Simulation summary

Cs2CaTe2 in Ibam
functional: r2SCAN+D3(BJ)-ATM
volume per atom: 49.6 Å³ per atom

A15 Nb$_{3}$Au, ε$_{biax}$ = +3% in the (111) plane, all other strains zero
functional: DFT-HSE06
mean density of states in a window of roughly ±0.2 eV centred on E$_{F}$: 1.256 states/eV per atom
strain energy per atom: 37.96 meV per atom
⟨σ$_{∥}$⟩ (tension positive): 10.97 GPa

orthorhombic SrZrO$_{3}$ (strontium zirconate) in Pnma, (001) biaxial strain, ε = +2%
functional: GW (G₀W₀@r2SCAN)
calculated minimum direct band gap: 5.334 eV

Ba2ZnF6 in P-3m1
functional: r2SCAN+D3(BJ)-ATM
formation energy from the elements: -3.70 eV per atom

tetragonal Sc$_{3}$LiAl$_{2}$ in P4/mmm
functional: PET-MAD-S 1.6 (machine-learned potential)
formation energy from the elements: -0.29 eV per atom

tetragonal RuPt in P4/mmm, +5.4% [100]/[001] shear strain
functional: vdW-DF3-opt2
mean density of states in a window of roughly ±0.2 eV centred on E$_{F}$: 1.405 states/eV per atom
average band velocity magnitude at E$_{F}$: 4.611 10⁵ m/s
strain energy per atom: 28.28 meV per atom
shear stress τ: 11.28 GPa

orthorhombic In$_{4}$GaP$_{4}$Sb in Imm2, at 1.5 GPa
functional: DFT-HSE06
unit-cell parameter a: 4.162 Å
lattice parameter b: 4.164 Å
unit cell dimension c: 29.61 Å
ρ$_{calc}$: 5.013 g/cm^3
average distance from each atom to its closest neighbor: 2.526 Å
min. Sb–1NN distance: 2.735 Å

rhombohedral MgSnTe$_{2}$ in R$\bar{3}$m, at 1.5 GPa
functional: BLYP
mean density of states in a window of roughly ±0.2 eV centred on E$_{F}$: 0.024 states/eV per atom